Computed values

crystal; system; theory; remark; ε∞,aa; electronic dielectric constant ε∞ along b; cc component of the high-frequency dielectric tensor ε∞
a (001) superlattice of rutile TiO2 and ZrO2; 2 and 2 cation planes in turn, stress-free, space group I-4, the ideal rutile cell's axes a ≤ b; PBEsol; the same calculation in PBEsol on the r2SCAN+rVV10 structure missed its lab check; 5.86; 5.86; 6.73
rutile TiO2 with 1 Zr for Ti in 8 formula units; (001) film at +2% biaxial strain, space group C2, the ideal rutile cell's axes a ≤ b; PBEsol on r²SCAN+rVV10 geometries; this method missed its lab check; 6.46; 6.46; 8.02
TiO2 in the anatase structure; (001) film at +3% biaxial strain, space group P41212, the ideal anatase cell's axes a ≤ b; PBEsol; the same calculation in PBEsol on the r2SCAN+rVV10 structure missed its lab check; 6.70; 6.70; 6.42
rutile TiO2 with 2 La for Ti and 1 O vacancy in 8 formula units; lowest arrangement found, (110) film at +2% biaxial strain, space group P1, the ideal rutile cell's axes a ≤ b; PBEsol; "the same calculation in PBEsol on the r2SCAN+rVV10 structure missed its lab check; the rutile cell is partly reconstructed; for one orientation of the dopants"; 4.94; 5.06; 5.48
rutile-type TiO2 with 2 Zn and 4 Ta substituted on the Ti sublattice per 12-formula-unit cell; lowest arrangement found, stress-free, space group Cmm2, the ideal rutile cell's axes a ≤ b; LDA; the same calculation in PBEsol on the r2SCAN+rVV10 structure missed its lab check; 6.40; 6.40; 6.70
perovskite CaTiO3 with 2 Ca replaced by La and 2 Ti by Ga in a supercell of 8 formula units; one quasi-random cell, stress-free, space group Pm, pseudocubic axes a ≤ b ≤ c; PBEsol; the same calculation in PBEsol on the r2SCAN+rVV10 structure missed its lab check; 5.82; 5.81; 5.69
4-formula-unit SrTiO3 perovskite supercell with 1 Ba substituted for Sr; (001) film clamped to the lattice of LaNiO3, space group Cmm2, pseudocubic axes a ≤ b; PBEsol; "the same calculation in PBEsol on the r2SCAN+rVV10 structure missed its lab check; for one orientation of the dopants"; 6.18; 6.11; 5.33
4-formula-unit SrTiO3 perovskite supercell with 1 Ba substituted for Sr; (110) film at -2% biaxial strain, space group Pmm2, pseudocubic axes a ≤ b; PBEsol; "the same calculation in PBEsol on the r2SCAN+rVV10 structure missed its lab check; for one orientation of the dopants"; 6.11; 6.11; 6.35
perovskite-phase CaHfO3; (001) film at +2% biaxial strain, space group P21/m, pseudocubic axes a ≤ b; PBEsol on r²SCAN+rVV10 geometries; this method missed its lab check; 4.46; 4.41; 4.43
rutile TiO2 with 1 Al for Ti and 1 Ta for Ti in 8 formula units; lowest arrangement found, (101) film clamped to the lattice of SnO2, space group P1, the ideal rutile cell's axes; PBEsol; "the same calculation in PBEsol on the r2SCAN+rVV10 structure missed its lab check; for one orientation of the dopants"; 5.67; 5.62; 7.11
16-formula-unit anatase TiO2 cell containing 1 Ga_Ti and 1 Cl_O; lowest arrangement found, stress-free, space group P1, the ideal anatase cell's axes a ≤ b; LDA; the same calculation in PBEsol on the r2SCAN+rVV10 structure missed its lab check; 6.67; 6.64; 6.10
a (001) superlattice of rutile TiO2 and HfO2; 3 and 1 cation planes in turn, stress-free, space group Imma, the ideal rutile cell's axes a ≤ b; LDA; the same calculation in PBEsol on the r2SCAN+rVV10 structure missed its lab check; 6.38; 6.38; 7.46
Be-substituted rocksalt MgO (8 Be_Mg per 16-f.u. cell); one quasi-random cell, stress-free, space group P1, pseudocubic axes a ≤ b ≤ c; PBEsol; "the same calculation in PBEsol on the r2SCAN+rVV10 structure missed its lab check; the rock-salt cell is probably only metastable"; 3.12; 3.17; 3.14
TiO2:Sc,H (rutile, 1 Sc_Ti + 1 H_i in 16 f.u.); lowest arrangement found, stress-free, space group P1, the ideal rutile cell's axes a ≤ b; LDA; "the same calculation in PBEsol on the r2SCAN+rVV10 structure missed its lab check; the rutile cell can't hold a distortion that may lower it"; 6.99; 7.07; 8.28
(110)-oriented SrTiO3/BaTiO3 perovskite superlattice; 2 and 2 cation planes in turn, stress-free, space group Pc, pseudocubic axes a ≤ b; PBEsol; the same calculation in PBEsol on the r2SCAN+rVV10 structure missed its lab check; 6.08; 6.08; 6.16
TiO2:Al,H (rutile, 1 Al_Ti + 1 H_i in 8 f.u.); lowest arrangement found, (110) film at 0% biaxial strain, space group P1, the ideal rutile cell's axes a ≤ b; PBEsol on r²SCAN+rVV10 geometries; this method missed its lab check; 6.41; 6.50; 7.49